r2SCAN+rVV10 run on clean TiN (100) facet, (ethylcyclopentadienyl)(pyrrolyl)ruthenium adsorbed on a full inhibitor layer of acetic acid (bound by AcOH → C2H3O2* + ½ H2; 5.6 per nm²), less one molecule per cell,, surface cell area 1.78 nm² (remark: its electronic state is in doubt) finished: closest approach of the molecule's N to any surface Ti atom = 2.32 Å, Δz of the precursor's Ru from the undisturbed layer's top heavy atom, positive above it = 0.3 Å, sum of the Bader net atomic charges over the adsorbed molecule = 0.05 e